{"formula": "HgTeSe2", "sg": "C2/m", "case": "neutral Te vacancy, 36 atoms per supercell, pure elements as reference", "xc": "MS0", "remark": "doubtful: it includes the strain energy of another functional's geometry", "formation energy [eV]": 0.9}
{"formula": "(11-20) Ti4SnPN2 surface", "sg": "P-6m2", "case": "4.7 Å thin film", "xc": "PBEsol", "work function [eV]": 3.7}
{"formula": "Mg2ZrFeRh4", "sg": "P4/mmm", "case": "Sn-for-Mg substitution (site 1 of 2), site fraction 1/8", "xc": "r²SCAN", "density of states within about 0.4 eV of the Fermi level [states/eV per atom]": 0.260, "spin polarisation near the Fermi level [%]": -8.31, "net spin moment of the cell [μB]": 17.98, "largest spin moment on one atom [μB]": 3.533}
{"formula": "(001) CaLa4N4 surface", "sg": "I4/m", "case": "7.9 Å thin film", "xc": "PBEsol", "work function [eV]": 2.2}